First-principles data

Within PET-OMat-S+D3(BJ) (machine-learned potential), monoclinic ordered In0.25Ga0.75As (space group Cm, No. 8) ((100) biaxial strain, ε = +0.8%) is found to have an average volume per atom of 24.7 Å³ per atom.